low-density non-crystalline InGaZnO₄ (mass density 5.53 g/cm³), O atom (bonded to 1 In and 3 Zn; to 2 In and 2 Zn without the defect; 2.81 Å from the defect) at an O vacancy (charge 0; the missing O was bonded to 3 In and 1 Ga; nearest metals In at 2.2 Å, Ga at 2.2 Å, In at 2.4 Å, In at 2.8 Å and In at 3.0 Å) | DFT (r2SCAN) (remark: not checked against measurements; a learned potential made the glass; with the core hole its sign may differ) | ΔE_B(O 1s, initial state) with respect to the pristine-film O average 0.04 eV | ΔE_B(O 1s, initial state) with respect to the same site in the defect-free cell 0.23 eV
bare Ru(0001), surface Ru atom (bonded to 9 Ru, and to O of the adsorbate; level with the adsorbate-free surface's top heavy atom) beside the adsorbed product of the step MoO2Cl* → MoO2* + Cl* (earlier: MoO2Cl2 dissociates at its bond to Cl), coverage 0.99 per nm² | PBEsol ΔSCF on r2SCAN+rVV10 geometries (remark: its lab check passed, but had no case like this; the product may have lower forms) | Ru 3d5/2 BE (vs. E_F, one-point calibration to experiment) 280.02 eV | Ru 3d5/2 binding energy shift relative to the substrate peak 0.02 eV
SiH₃F/Mo(321) | rev-vdW-DF2 (remark: this method missed its lab check on binding energies; some starts fell apart, so it may be short-lived) | Gibbs adsorption energy within the harmonic approximation at 200 °C and 10 Pa -1.12 eV | Gibbs adsorption energy within the harmonic approximation at 300 °C and 10 Pa -0.87 eV | Gibbs adsorption energy within the harmonic approximation at 400 °C and 10 Pa -0.62 eV
layered hexagonal AlN alloyed with Sc (33.3% of the cation sublattice), flat layers imposed, clamped to the wurtzite phase's (0001) plane at -1% biaxial strain, one quasi-random Al32Sc16N48 cell | r2SCAN+rVV10 (remark: not checked against measurements) | energy difference from the wurtzite film, E − E_film(wurtzite) 299.2 meV per formula unit